DFT results

Formula, Symmetry, Case, Method, Remark, Surface energy γ [J m⁻²]
SrSbS2I, "P21/m, #11", "(110) surface plane, 12.6 Å film", PET-OMat-S (machine-learned potential), "doubtful: the cells may differ in a second way, such as a distortion that only some of them made, so their differences needn't come from the stated change", 0.10